First-principles data

We ran r2SCAN+SOC on the (101) surface of rutile WO2 (P42/mnm) (4.7 Å film) and found that its DOS within ~0.2 eV of EF is 0.196 states/eV per atom.
When FePt2Ga intermetallic (I4/mmm) is calculated with DFT (r2SCAN), the DOS within ~0.2 eV of EF is 0.376 states/eV per atom, the average vF is 5.853 10⁵ m/s, the spin polarisation of the electronic states near the Fermi level is -42.37 %, the polycrystalline shear modulus in the Voigt-Reuss-Hill approximation is 69.58 GPa, the Hill Young's modulus EH is 187.9 GPa and the c11 is 278.7 GPa.
We ran DFT-PBEsol on the (100) surface plane of lutetium copper cobalt phosphide LuCuCoP2 (I-4m2) (3.8 Å thin film) and found that its DOS within ~0.2 eV of EF is 0.327 states/eV per atom.
When a slab cut parallel to the (100) plane of Ti2In5 intermetallic (thickness t ≈ 10 Å) is calculated with TASK (remark: doubtful: the cells may be in different spin or electronic states, so their differences needn't come from the stated change), the DOS within ~0.2 eV of EF is 0.715 states/eV per atom.
We ran DFT (r2SCAN) on the (110) surface plane of La5NS4 (I4/mmm) (5.7 Å thin film) and found that its DOS within ~0.2 eV of EF is 0.433 states/eV per atom.
We ran DFT (r2SCAN) on the (11-20) surface of BaPtZn (P-6m2) (13.2 Å film) (remark: doubtful) and found that its DOS within ~0.2 eV of EF is 0.355 states/eV per atom.
We ran DFT-PBEsol on the (110) surface plane of Zr2TaRh intermetallic (P4/mmm) (9.3 Å thin film) and found that its DOS within ~0.2 eV of EF is 1.005 states/eV per atom.
When the (101) surface plane of V8Ru intermetallic (I4/mmm) (11.2 Å thin film) is calculated with DFT-PBEsol, the DOS within ~0.2 eV of EF is 1.205 states/eV per atom.
When the (110) surface of TiIrZn2 (F-43m) (6.5 Å film) is calculated with HISS+SOC (remark: doubtful: the cell's symmetry or starting geometry may have kept it from a lower structure), the DOS within ~0.2 eV of EF is 0.567 states/eV per atom.
When the (110) surface plane of Y4HfRh5 intermetallic (P4/mmm) (7.0 Å thin film) is calculated with r2SCAN+D3(BJ), the DOS within ~0.2 eV of EF is 0.642 states/eV per atom.
When the (110) surface plane of B2 VRu (Pm-3m) (8.4 Å thin film) is calculated with DFT (r2SCAN), the DOS within ~0.2 eV of EF is 0.955 states/eV per atom.
When YNi2Al2 intermetallic (I4/mmm) is calculated with optPBE-vdW, the DOS within ~0.2 eV of EF is 0.830 states/eV per atom.
When the (100) surface plane of BaCaLa intermetallic (P4/nmm) (9.8 Å thin film) is calculated with r2SCAN+SOC, the DOS within ~0.2 eV of EF is 1.602 states/eV per atom.
We ran hybrid DFT (HSE06) on the (11-20) surface of Sr2P (R-3m) (11.1 Å film) and found that its DOS within ~0.2 eV of EF is 0.240 states/eV per atom.
When the (0001) surface of MoPt3Pd3 (P63/m) (6.7 Å film) is calculated with DFT (r2SCAN), the DOS within ~0.2 eV of EF is 0.725 states/eV per atom.
When a sheet of Hf3VS4Se4 (Pm) (2 layers) is calculated with DFT (LDA), the DOS within ~0.2 eV of EF is 0.420 states/eV per atom, the spin polarisation of the electronic states near the Fermi level is 88.89 % and the maximum site-projected spin moment is 1.033 μB.
When the (110) surface plane of lanthanum zinc silicide LaZnSi (I4_1md) (7.5 Å thin film) is calculated with hybrid DFT (HSE06), the DOS within ~0.2 eV of EF is 0.427 states/eV per atom.
We ran r2SCAN+rVV10 on the (110) surface of CaY2Ru (P4/mmm) (9.6 Å film) and found that its DOS within ~0.2 eV of EF is 0.917 states/eV per atom.
When Co2PdNi intermetallic (I-4m2) is calculated with BLYP, the DOS within ~0.2 eV of EF is 1.106 states/eV per atom, the average vF is 2.880 10⁵ m/s, the spin polarisation of the electronic states near the Fermi level is -74.97 % and the maximum site-projected spin moment is 1.772 μB.
We ran rev-vdW-DF2 on the (100) surface of CaPt2GeSi (P4/nmm) (12.7 Å film) and found that its DOS within ~0.2 eV of EF is 0.358 states/eV per atom.
When the (010) surface plane of RhCu5 intermetallic (C2/m) (7.3 Å thin film) is calculated with hybrid DFT (HSE06), the DOS within ~0.2 eV of EF is 0.257 states/eV per atom.
When a (010) film of CoPt3Ni3 (about 7 Å thick (on the ordered crystal's own axes), with Ru for the outermost Pt) is calculated with DFT (r2SCAN), the DOS within ~0.2 eV of EF is 0.971 states/eV per atom, the spin polarisation of the electronic states near the Fermi level is -57.04 % and the maximum site-projected spin moment is 2.154 μB.
We ran hybrid DFT (HSE06) on the (100) surface plane of Nb2WMo4 intermetallic (Fmm2) (6.3 Å thin film) and found that its DOS within ~0.2 eV of EF is 0.773 states/eV per atom.
We ran vdW-DF-cx on the (001) surface plane of scandium titanium silicide ScTiSi (P4/nmm) (7.2 Å thin film) and found that its DOS within ~0.2 eV of EF is 0.760 states/eV per atom.
We ran DFT (r2SCAN) on the (001) surface plane of platinum telluride Pt8Te (I4/mmm) (4.0 Å thin film) (remark: doubtful) and found that its DOS within ~0.2 eV of EF is 1.249 states/eV per atom.
We ran DFT (r2SCAN) on the (10-11) surface plane of Sc2Hf2Zr intermetallic (R-3m) (8.2 Å thin film) and found that its DOS within ~0.2 eV of EF is 1.385 states/eV per atom.
When the (11-20) surface plane of AgCu3Ni2Sn2 intermetallic (R-3m) (8.6 Å thin film) is calculated with hybrid DFT (HSE06), the DOS within ~0.2 eV of EF is 0.312 states/eV per atom.
We ran DFT-PBEsol on the (001) surface plane of YbAu3 intermetallic (Pmmn) (5.2 Å thin film) (remark: doubtful: the cells may differ in a second way, such as a distortion that only some of them made, so their differences needn't come from the stated change) and found that its DOS within ~0.2 eV of EF is 2.958 states/eV per atom.
We ran hybrid DFT (HSE06) on a slab cut parallel to the (010) plane of HfCo6Zn5 intermetallic (t_film ≈ 12 Å, surface ∥ parent {110}_cubic) (remark: doubtful: a missing or small moment may come from starting with too little spin, or none) and found that its DOS within ~0.2 eV of EF is 0.424 states/eV per atom.
We ran hybrid DFT (HSE06) on the (010) surface plane of BaAg5Zn2 intermetallic (Immm) (11.4 Å thin film) and found that its DOS within ~0.2 eV of EF is 0.344 states/eV per atom.
When the (100) surface plane of Ti3Zr2C2N3 (C2/m) (4.5 Å thin film) is calculated with DFT (r2SCAN), the DOS within ~0.2 eV of EF is 0.495 states/eV per atom.
We ran DFT-PBEsol on a slab cut parallel to the (110) plane of AgIn5 intermetallic (~9 Å thick, outermost In replaced by Ga) and found that its DOS within ~0.2 eV of EF is 0.409 states/eV per atom.